{"compound": "GaAs", "system": "native As interstitial (As_{i}), net spin 0 μB at charge +1 and 1 μB at charge 0, in a metastable form at charge 0", "method": "DD-r2SCAN", "(1+/0) defect level above the top of the valence band [eV]": 0.99, "donor ionization energy (1+/0) [eV]": 0.36}
{"compound": "wurtzite BeO", "space_group": "P63mc", "system": "vacancy of O, net spin 0 μB at charge -2 and 1 μB at charge -3", "method": "DFT-r2SCAN", "remark": "one charge is never the lowest (negative U); this method missed its lab check", "(2−/3−) defect level above the top of the valence band [eV]": 8.04, "(2−/3−) defect level below the bottom of the conduction band [eV]": 0.52}
{"compound": "cubic ordered AlSb0.125As0.875", "space_group": "F-43m", "system": "substitutional Ge impurity at the Sb site (GeSb), an ordered alloy", "method": "DFT-HSE06", "remark": "may be too deep; not checked against measurements", "acceptor ionization energy (0/1−) [eV]": 0.34, "(0/1−) defect level below the bottom of the conduction band [eV]": 1.32}
{"compound": "monoclinic HfO2", "system": "Si-W pair (SiHf–WHf), in its lowest form at each charge", "method": "DFT-r2SCAN", "remark": "its two charges lie on unlike sites or axes; not checked against measurements", "(1+/0) defect level above the top of the valence band [eV]": 3.17, "pressure coefficient of ε(+1/0) − EV [meV/GPa]": 12, "pressure coefficient of EC − ε(+1/0) [meV/GPa]": -7}
{"compound": "BiSbTe3", "space_group": "P2/m", "system": "interstitial Si, an ordered alloy", "method": "r2SCAN+rVV10 with HSE06 band edges", "remark": "an unsure finite-size correction; a lower state may be missing; spin-orbit coupling matters here, and is left out; this method missed its lab check", "(4+/2+) defect level above the top of the valence band [eV]": 0.35, "(4+/2+) defect level below the bottom of the conduction band [eV]": 0.26}
{"compound": "ordered Hf0.5Zr0.5O2", "space_group": "Pc", "system": "substitutional Ag impurity at the Hf site (AgHf), net spin 1 μB at charge 0 and 0 μB at charge -1", "method": "DD-r2SCAN", "acceptor ionization energy (0/1−) [eV]": 1.51, "(0/1−) defect level below the bottom of the conduction band [eV]": 4.82}
{"compound": "diamond cubic Si", "space_group": "Fd-3m", "system": "Au on Si's site next to interstitial Li, in its lowest form at each charge", "method": "DD-r2SCAN", "remark": "the spin is unsure", "(1+/0) defect level above the top of the valence band [eV]": 0.26, "pressure coefficient of ε(+1/0) − EV [meV/GPa]": -5, "pressure coefficient of EC − ε(+1/0) [meV/GPa]": -12}
{"compound": "4H-SiC", "space_group": "P63mc", "system": "vacancy of Si next to interstitial F, on the quasi-cubic site of Si, net spin 1 μB at charge -2 and 0 μB at charge -3", "method": "DFT-HSE06", "(2−/3−) defect level above the top of the valence band [eV]": 2.91, "(2−/3−) defect level below the bottom of the conduction band [eV]": 0.23}
{"compound": "Ga3AlP4", "space_group": "P-43m", "system": "interstitial F, an ordered alloy", "method": "DFT-HSE06", "remark": "a lower state may be missing; this method missed its lab check", "(1+/1−) defect level above the top of the valence band [eV]": 0.50, "(1+/1−) defect level below the bottom of the conduction band [eV]": 1.79}
{"compound": "zinc-blende InP", "space_group": "F-43m", "system": "Sb on In's site, net spin 1 μB at charge +1 and 0 μB at charge 0", "method": "DFT-HSE06", "(1+/0) defect level above the top of the valence band [eV]": 1.16, "donor ionization energy (1+/0) [eV]": 0.19}
{"compound": "tetragonal ordered Mg0.5Zn0.5Se", "space_group": "P-4m2", "system": "interstitial Mn (Mn_{i}), an ordered alloy", "method": "DD-RSH-CAM", "remark": "a lower state may be missing; less sure for a partly filled d or f shell; this method missed its lab check", "(2+/1+) defect level above the top of the valence band [eV]": 3.01, "(2+/1+) defect level below the bottom of the conduction band [eV]": 0.74}
{"compound": "BN", "space_group": "F-43m", "system": "Pd on B's site", "method": "DFT-HSE06", "remark": "less sure for a partly filled d or f shell; a charge may not be stable; the host's gap may be too narrow", "(2−/3−) defect level above the top of the valence band [eV]": 5.56, "(2−/3−) defect level below the bottom of the conduction band [eV]": 0.23}
{"compound": "GaAl7N8", "space_group": "Cm", "system": "interstitial Pt, an ordered alloy", "method": "DFT-HSE06", "remark": "a lower state may be missing; spin-orbit coupling matters here, and is left out; less sure for a partly filled d or f shell; the host's gap may be too narrow; this method missed its lab check", "(4+/3+) defect level above the top of the valence band [eV]": 0.54, "(4+/3+) defect level below the bottom of the conduction band [eV]": 4.69}
{"compound": "corundum (Al2O3)", "system": "Ge-vacancy pair (GeAl–VO), net spin 0 μB at charge +3 and 1 μB at charge +2, in a metastable form at charge +3", "method": "DFT-HSE06", "remark": "one charge is never the lowest (negative U); the pair isn't bound at some charges", "(3+/2+) defect level above the top of the valence band [eV]": 2.29, "(3+/2+) defect level below the bottom of the conduction band [eV]": 5.83}
{"compound": "cubic ordered Ga0.875Al0.125As", "space_group": "F-43m", "system": "substitutional Si impurity at the Al site (SiAl), an ordered alloy", "method": "HSE06 + a hydrogenic model with r2SCAN's band mass", "remark": "spin-orbit coupling matters here, and is left out; this method missed its lab check", "(1+/0) defect level above the top of the valence band [eV]": 1.48, "donor ionization energy (1+/0) [eV]": 0.00}
{"compound": "fluorite CaF2", "system": "Ca monovacancy (VCa), net spin 1 μB at charge -1 and 0 μB at charge -2", "method": "DFT-r2SCAN", "remark": "this method missed its lab check", "(1−/2−) defect level above the top of the valence band [eV]": 0.89, "(1−/2−) defect level below the bottom of the conduction band [eV]": 7.14}
{"compound": "tetragonal HfSiO4", "space_group": "I41/amd", "system": "substitutional N impurity at the O site (NO)", "method": "r2SCAN with HSE06 band edges", "remark": "an unsure finite-size correction; the host's gap may be too narrow; this method missed its lab check", "(4+/0) defect level above the top of the valence band [eV]": 1.37, "(4+/0) defect level below the bottom of the conduction band [eV]": 5.88}
{"compound": "MgZn3Se4", "space_group": "P-43m", "system": "P on Zn's site, an ordered alloy", "method": "DD-RSH-CAM", "remark": "a charge may not be stable", "(3+/2+) defect level above the top of the valence band [eV]": 0.82, "(3+/2+) defect level below the bottom of the conduction band [eV]": 2.55, "(2+/1+) defect level above the top of the valence band [eV]": 0.94, "(2+/1+) defect level below the bottom of the conduction band [eV]": 2.43, "(1−/2−) defect level above the top of the valence band [eV]": 3.18, "(1−/2−) defect level below the bottom of the conduction band [eV]": 0.20}
{"compound": "Se on S's site beside a vacancy of S across the layer in free-standing monolayer 2H-WS2", "method": "DFT-HSE06", "remark": "such values missed their lab check", "acceptor ionization energy (0/1−) [eV]": 2.01, "(0/1−) defect level below the bottom of the conduction band [eV]": 0.35, "CTL (0/-1) w.r.t. vacuum [eV]": -4.10}
{"compound": "interstitial Mn inside the layer in free-standing monolayer 2H-MoTe2", "method": "r2SCAN+rVV10", "remark": "such values missed their lab check", "(1−/2−) defect level above the top of the valence band [eV]": 1.86, "(1−/2−) defect level below the bottom of the conduction band [eV]": -0.69, "CTL (-1/-2) w.r.t. vacuum [eV]": -3.21}
{"compound": "orthorhombic Si2CN4", "space_group": "Aea2", "system": "interstitial Ti (Ti_{i})", "method": "r2SCAN with HSE06 band edges", "remark": "a lower state may be missing; less sure for a partly filled d or f shell; a charge may not be stable; an unsure finite-size correction; the carriers may be the host's own; the host's gap may be too narrow", "(2−/3−) defect level above the top of the valence band [eV]": 5.58, "(2−/3−) defect level below the bottom of the conduction band [eV]": 0.19}
{"compound": "InAl7N8", "space_group": "Cm", "system": "Ir on In's site, an ordered alloy", "method": "G0W0 from r2SCAN + r2SCAN relaxation energies", "remark": "spin-orbit coupling matters here, and is left out; less sure for a partly filled d or f shell; the host's gap may be too narrow; not converged with the cell's size; not checked against measurements", "(2+/1+) defect level above the top of the valence band [eV]": 1.78}
{"compound": "rutile SnO2", "system": "substitutional vanadium impurity at the Sn site, in its lowest form at each charge", "method": "DD-r2SCAN", "remark": "not checked against measurements", "(1+/0) defect level above the top of the valence band [eV]": 1.43, "pressure coefficient of ε(+1/0) − EV [meV/GPa]": 7, "pressure coefficient of EC − ε(+1/0) [meV/GPa]": 46}
{"compound": "α-Ga2O3", "system": "interstitial Ag (Ag_{i})", "method": "DFT-HSE06", "remark": "a lower state may be missing; less sure for a partly filled d or f shell; the carriers may be the host's own; a charge may not be stable; the host's gap may be too narrow; the guest may have taken a host atom's site; this method missed its lab check", "(4+/3+) defect level above the top of the valence band [eV]": 0.40, "(4+/3+) defect level below the bottom of the conduction band [eV]": 4.24}
{"compound": "GaN", "system": "Fe-Mg pair (FeGa–MgGa), in its lowest form at each charge", "method": "DFT-r2SCAN", "remark": "not checked against measurements", "acceptor ionization energy (0/1−) [eV]": 0.57, "pressure coefficient of ε(0/-1) − EV [meV/GPa]": 7, "pressure coefficient of EC − ε(0/-1) [meV/GPa]": 28}
{"compound": "rhombohedral LaAlO3", "system": "substitutional Au impurity at the La site (AuLa)", "method": "DD-RSH-CAM", "remark": "spin-orbit coupling matters here, and is left out; less sure for a partly filled d or f shell; r2SCAN misplaces the host's 4f levels; a charge may not be stable; the host's gap may be too wide", "(3−/4−) defect level above the top of the valence band [eV]": 6.25, "(3−/4−) defect level below the bottom of the conduction band [eV]": 0.17}
{"compound": "AlN", "system": "Y-vacancy pair (YAl–VN), in its lowest form at each charge", "method": "DFT-HSE06", "remark": "not checked against measurements", "(1+/0) defect level above the top of the valence band [eV]": 3.76, "pressure coefficient of ε(+1/0) − EV [meV/GPa]": 3, "pressure coefficient of EC − ε(+1/0) [meV/GPa]": 40}
{"compound": "ferroelectric LiTaO3", "space_group": "R3c", "system": "Ce on Li's site", "method": "r2SCAN with HSE06 band edges", "remark": "less sure for a partly filled d or f shell; the host's gap is unsure; not checked against measurements", "(3+/2+) defect level above the top of the valence band [eV]": 3.12, "(3+/2+) defect level below the bottom of the conduction band [eV]": 2.32}
{"compound": "rhombohedral Bi3SbTe6", "space_group": "R-3m", "system": "interstitial K (K_{i}), an ordered alloy", "method": "HSE06 + a hydrogenic model with r2SCAN's band mass", "remark": "a lower state may be missing; spin-orbit coupling matters here, and is left out; this method missed its lab check", "(1+/0) defect level above the top of the valence band [eV]": 0.72, "donor ionization energy (1+/0) [eV]": 0.00}
{"compound": "cubic ordered In0.25Al0.75P", "space_group": "P-43m", "system": "interstitial Cl (Cl_{i}), an ordered alloy", "method": "r2SCAN with HSE06 band edges", "remark": "a lower state may be missing; the guest may have taken a host atom's site; a charge may not be stable; an unsure finite-size correction; the host's gap may be too narrow", "(3+/1+) defect level above the top of the valence band [eV]": 0.02, "(3+/1+) defect level below the bottom of the conduction band [eV]": 2.39}
{"compound": "Fe on Hf's site in free-standing monolayer 1T-HfSe2", "method": "DFT-HSE06", "remark": "such values missed their lab check", "(1−/2−) defect level above the top of the valence band [eV]": 1.13, "(1−/2−) defect level below the bottom of the conduction band [eV]": 0.24, "CTL (-1/-2) w.r.t. vacuum [eV]": -5.01}
{"compound": "ZrSiO4", "space_group": "I41/amd", "system": "interstitial Au", "method": "DFT-HSE06", "remark": "a lower state may be missing; the guest may have taken a host atom's site; spin-orbit coupling matters here, and is left out; the carriers may be the host's own; less sure for a partly filled d or f shell; the host's gap may be too narrow; this method missed its lab check", "(1+/1−) defect level above the top of the valence band [eV]": 4.40, "(1+/1−) defect level below the bottom of the conduction band [eV]": 2.05}